{"compound": "YTaO4 (001)", "space_group": "P21/c", "system": "11.3 Å film", "method": "MACE-MPA-0+D3(BJ) (machine-learned potential)", "surface formation energy [J m⁻²]": 1.37}
{"compound": "TaTiSi2", "space_group": "Cmmm", "system": "(100) surface, 5.4 Å film", "method": "revPBE", "remark": "doubtful: it includes the strain energy of another functional's geometry", "surface formation energy [J m⁻²]": 1.84}
{"compound": "ZrO2", "space_group": "Pnma", "system": "(010) surface, 6.8 Å film", "experiment": "ZrO2 (monoclinic, P21/c): mean surface energy = 3.4 J/m² (surface enthalpy, anhydrous surface, averaged over facets, calorimetry on nanoparticles)", "method": "SevenNet-0 (machine-learned potential)", "surface formation energy [J m⁻²]": 1.26}
{"compound": "PbSi5C6 (10-10)", "space_group": "P31m", "system": "4.8 Å film", "method": "DFT (LDA)", "remark": "doubtful: it includes the strain energy of another functional's geometry", "surface formation energy [J m⁻²]": 2.79}
{"compound": "AlHfN2F", "space_group": "P-6m2", "system": "(11-20) surface, 6.6 Å film", "method": "PET-MAD-S 1.6 (machine-learned potential)", "surface formation energy [J m⁻²]": 1.27}
{"compound": "PbGeCSi (11-20)", "space_group": "R3m", "system": "7.7 Å film", "method": "PET-OMat-S (machine-learned potential)", "surface formation energy [J m⁻²]": 0.79}
{"compound": "Ga3P2As (100)", "space_group": "I-4m2", "system": "5.8 Å film", "method": "MS2", "remark": "doubtful: it includes the strain energy of another functional's geometry", "surface formation energy [J m⁻²]": 0.86}
{"compound": "ordered InAs0.5Sb0.5 (010)", "space_group": "Cm", "system": "11.4 Å film", "method": "DFT-PBEsol", "surface formation energy [J m⁻²]": 0.42}
{"compound": "α-W (110)", "system": "9.0 Å film", "experiment": "W (Im-3m): mean surface energy = 2.9 J/m²", "method": "PET-MAD-S 1.6 (machine-learned potential)", "surface formation energy [J m⁻²]": 3.53}
{"compound": "TaNbC (11-20)", "space_group": "P3m1", "system": "7.8 Å film", "method": "DFT-PBEsol", "remark": "doubtful: it includes the strain energy of another functional's geometry", "surface formation energy [J m⁻²]": 3.53}
{"compound": "ordered Hf0.5Zr0.5O2 (010)", "space_group": "P21/m", "system": "7.2 Å film", "method": "DFT-PBE", "surface formation energy [J m⁻²]": 0.91}
{"compound": "cubic ScN (001)", "system": "11.2 Å film", "method": "PW91", "remark": "doubtful: it includes the strain energy of another functional's geometry", "surface formation energy [J m⁻²]": 1.14}